amorphous Al2O3 with 7.2 OH per nm², MoO2Br2 adsorbed on a full inhibitor layer of bis(dimethylamino)dimethylsilane (bound by SiMe2(NMe2)2 + H* → SiC4H12N* + C2H7N; 1.8 per nm²), 1.11 nm² cell / transition-state theory on optB88-vdW//r²SCAN+rVV10 (remark: not checked against measurements; one patch of a glass that a learned potential made; the slab has a lower form; with estimated vibrations) / kB T² d ln k_des/dT for molecular desorption at 400 °C: 1.19 eV / 250 °C rate constant for desorption as the intact molecule, as log10(k/s⁻¹): 6.1 / 400 °C rate constant for desorption as the intact molecule, as log10(k/s⁻¹): 8.6 / 550 °C rate constant for desorption as the intact molecule, as log10(k/s⁻¹): 10.3
amorphous SiO2 with 4.1 Si-CH3 per nm², HfCl4 adsorbed, 1.45 nm² cell / transition-state theory on optB88-vdW//r²SCAN+rVV10 (remark: not checked against measurements; one patch of a glass that a learned potential made; the slab may have a lower form) / kB T² d ln k_des/dT for molecular desorption at 250 °C: 0.88 eV / 150 °C rate constant for desorption as the intact molecule, as log10(k/s⁻¹): 6.3 / 250 °C rate constant for desorption as the intact molecule, as log10(k/s⁻¹): 8.3 / 350 °C rate constant for desorption as the intact molecule, as log10(k/s⁻¹): 9.6 / 450 °C rate constant for desorption as the intact molecule, as log10(k/s⁻¹): 10.6
clean (110) facet of W, (cyclopentadienyl)tris(dimethylamido)hafnium adsorbed on a full inhibitor layer of acetylacetone (enol) (bound by Hacac → C5H7O2* + ½ H2; 2.7 per nm²), 1.48 nm² surface unit cell / transition-state theory on r²SCAN+rVV10 (remark: not checked against measurements; with estimated vibrations) / kB T² d ln k_des/dT for molecular desorption at 250 °C: 0.70 eV / log₁₀ of the Arrhenius prefactor for desorption of the intact molecule, in s⁻¹, at 250 °C: 19.1 / 150 °C rate constant for desorption as the intact molecule, as log10(k/s⁻¹): 10.7 / 250 °C rate constant for desorption as the intact molecule, as log10(k/s⁻¹): 12.4
clean (10-10) facet of Ru, H2 adsorbed, 0.92 nm² surface unit cell / transition-state theory on optB88-vdW//r²SCAN+rVV10 (remark: not checked against measurements; its electronic state is in doubt; r2SCAN+rVV10's magnetism here may be an artefact; the adsorbed molecule has a nearly broken bond) / kB T² d ln k_des/dT for molecular desorption at 250 °C: 0.47 eV / 150 °C rate constant for desorption as the intact molecule, as log10(k/s⁻¹): 8.9 / 250 °C rate constant for desorption as the intact molecule, as log10(k/s⁻¹): 10.0 / 350 °C rate constant for desorption as the intact molecule, as log10(k/s⁻¹): 10.7 / 450 °C rate constant for desorption as the intact molecule, as log10(k/s⁻¹): 11.2
clean (110) facet of Mo, MoO2Cl2 adsorbed on a full inhibitor layer of benzaldehyde (bound by benzaldehyde → C7H5O* + ½ H2; 2.0 per nm²), 1.54 nm² surface unit cell / transition-state theory on r²SCAN+rVV10 (remark: not checked against measurements; with estimated vibrations) / kB T² d ln k_des/dT for molecular desorption at 400 °C: 2.62 eV / log₁₀ of the Arrhenius prefactor for desorption of the intact molecule, in s⁻¹, at 400 °C: 18.2 / 250 °C rate constant for desorption as the intact molecule, as log10(k/s⁻¹): -7.1 / 400 °C rate constant for desorption as the intact molecule, as log10(k/s⁻¹): -1.4 / 550 °C rate constant for desorption as the intact molecule, as log10(k/s⁻¹): 2.1
a-Si3N4 with 4.3 NH2/nm² and 4.3 NH/nm², (cyclopentadienyl)tris(dimethylamido)hafnium adsorbed on a full inhibitor layer of methanesulfonic acid (bound by MeSO3H + NH2* → CH3SO3* + NH3; 3.4 per nm²), less one molecule per cell,, 1.16 nm² surface unit cell / transition-state theory on r²SCAN+rVV10 (remark: not checked against measurements; one patch of a glass that a learned potential made; the slab has a lower form; with estimated vibrations) / kB T² d ln k_des/dT for molecular desorption at 250 °C: 0.85 eV / log₁₀ of the Arrhenius prefactor for desorption of the intact molecule, in s⁻¹, at 250 °C: 19.1 / 150 °C rate constant for desorption as the intact molecule, as log10(k/s⁻¹): 8.9 / 250 °C rate constant for desorption as the intact molecule, as log10(k/s⁻¹): 10.9 / 350 °C rate constant for desorption as the intact molecule, as log10(k/s⁻¹): 12.2
clean (111) facet of Cu, tetrakis(dimethylamido)hafnium adsorbed on a full inhibitor layer of 1,2,4-triazole (bound by triazole → C2H2N3* + ½ H2; 5.4 per nm²), less one molecule per cell,, 1.48 nm² surface unit cell / transition-state theory on optB88-vdW//r²SCAN+rVV10 (remark: not checked against measurements; a better pose may have been missed; the inhibitors move aside, over an unknown barrier; with estimated vibrations) / kB T² d ln k_des/dT for molecular desorption at 250 °C: 1.55 eV / 150 °C rate constant for desorption as the intact molecule, as log10(k/s⁻¹): 3.8 / 250 °C rate constant for desorption as the intact molecule, as log10(k/s⁻¹): 7.4 / 350 °C rate constant for desorption as the intact molecule, as log10(k/s⁻¹): 9.7
clean (100)-oriented TiN surface, bis(cyclopentadienyl)ruthenium adsorbed on a full inhibitor layer of ethanol (bound by EtOH → C2H5O* + ½ H2; 6.7 per nm²), less one molecule per cell,, 1.78 nm² surface unit cell / transition-state theory on r²SCAN+rVV10 (remark: not checked against measurements; its electronic state is in doubt; with estimated vibrations) / kB T² d ln k_des/dT for molecular desorption at 250 °C: 0.65 eV / log₁₀ of the Arrhenius prefactor for desorption of the intact molecule, in s⁻¹, at 250 °C: 16.3 / 150 °C rate constant for desorption as the intact molecule, as log10(k/s⁻¹): 8.6 / 250 °C rate constant for desorption as the intact molecule, as log10(k/s⁻¹): 10.1 / 350 °C rate constant for desorption as the intact molecule, as log10(k/s⁻¹): 11.1